Computed values

DD-RSH-CAM predicts that a tantalum-on-germanium substitution in ordered GeSe0.75S0.25 (P-1) (an ordered alloy, on the 2i site with 1 S + 2 Se neighbours at a mean 2.53 Å) has a d_min(Ta–S), q = +3 of 2.21 Å, an off-centre displacement of the Ta atom at charge +3 of 0.50 Å, a d_min(Ta–S), q = +2 of 2.37 Å, an off-centre displacement of the Ta atom at charge +2 of 0.47 Å, a d_min(Ta–S), q = +1 of 2.47 Å and an off-centre displacement of the Ta atom at charge +1 of 0.55 Å.